Simulation summary

[vdW-DF-C09] C9H8BrNS (P-1), under 0.5 GPa (remark: doubtful: the cells may differ in a second way, such as a distortion that only some of them made, so their differences needn't come from the stated change): electron effective mass = 2.16 mₑ
[DFT (PBEsol)] ZrTiO4 (Pmmm), +2.4% uniaxial strain along [010], other dimensions held (remark: doubtful): electron effective mass = 1.01 mₑ
[LDA (VWN)] strontium scandium oxide (Sr2Sc2O5) (P4/mmm): electron effective mass = 0.75 mₑ
[rVV10] C15H7Cl2N4O2 (P21/c), under 0.5 GPa (remark: doubtful: the gap is so narrow that the bands may be inverted): electron effective mass = 0.80 mₑ
[r²SCAN+rVV10] Li2BaPH (Cmcm): electron effective mass = 0.43 mₑ
[r2SCAN meta-GGA] Li6PO5Cl (F-43m): electron effective mass = 0.59 mₑ
[HSE06 hybrid DFT] magnesium mercury sulfide (MgHg2S3) (Cc): electron effective mass = 0.16 mₑ
[PBEsol+D3(BJ)] NaClF (I4/mmm), under biaxial strain of +0.8% in the (110) plane: electron effective mass = 1.01 mₑ
[rSCAN] Pb2SnTiO6 (P4/mmm) (remark: doubtful): electron effective mass = 0.76 mₑ
[mBJ] Cd2GeSiN4 (I-42m), under biaxial strain of +3% in the (001) plane: electron effective mass = 0.22 mₑ
[EV93] CaIn2SiO6 (Cc), -2.4% biaxial strain in the (001) plane: electron effective mass = 0.39 mₑ
[r2SCAN meta-GGA] LaPbO2Br (I4mm): electron effective mass = 0.47 mₑ
[MGGAC] Sr5N2Se2 (C2/m): electron effective mass = 0.34 mₑ
[mBJ] lead scandium bismuth oxide (Pb2ScBiO6) (R-3), ε_[0001] = +1.5%, uniaxial: electron effective mass = 0.56 mₑ
[r²SCAN+D3(BJ)] PN2Cl5 (P1), at 1.5 GPa (remark: doubtful): electron effective mass = 3.52 mₑ
[GLLB-SC] TiSeO (P31), on the lattice of GeSeO: electron effective mass = 3.69 mₑ
[DFT-LDA] C34H22S4 (C2/m) (remark: doubtful: the cell may not be fully relaxed): electron effective mass = 1.87 mₑ
[r2SCAN meta-GGA] rubidium copper selenide (RbCuSe) (P63/mmc): electron effective mass = 0.12 mₑ
[r2SCAN meta-GGA] BeCd3Se2Te2 (Pmm2): electron effective mass = 0.12 mₑ
[MS-PBEl] SrMnTeO6 (P312): electron effective mass = 0.96 mₑ
[TASK] KMg4Sb3 (R-3m): electron effective mass = 0.31 mₑ
[HSE06 hybrid DFT] ilmenite-type ZnSiO3 (R-3), +1.2% uniaxial strain along [0001]: electron effective mass = 0.36 mₑ
[LAK] lutetium aluminum niobium oxide (Lu2AlNbO7) (Cm), under biaxial strain of +0.8% in the (001) plane (remark: doubtful): electron effective mass = 2.79 mₑ
[PBEsol+D3(BJ)] Zn2AlNO2 (Cmc21): electron effective mass = 0.25 mₑ